DFT results

When a sheet of Ta2SSe3 (R3m) (1 layer) is calculated with PBE+D3(BJ), the work function is 5.50 eV.

When the (10-10) surface of TaN (P-62m) (15.1 Å film) is calculated with PW91, the work function is 3.49 eV. Experimentally, TaN (phase not stated) has a work function of 4.3 eV (film, approximate, gate metal).